Task: estimate the hybrid DFT (HSE06) result for rubidium zinc palladium fluoride (Rb3Zn2PdF9) (P-3m1, trigonal).
Answer: calculated energy gap 3.69 eV

Q: What does DFT (r2SCAN) give for Zr5CN4 (R-3m)?
A: The elastic stiffness constant C11 is 464 GPa, the elastic stiffness constant C12 is 141 GPa, the elastic stiffness constant C13 is 162 GPa, the elastic stiffness constant C33 is 442 GPa, the elastic stiffness constant C44 is 184 GPa and the elastic stiffness constant C14 is 31.7 GPa.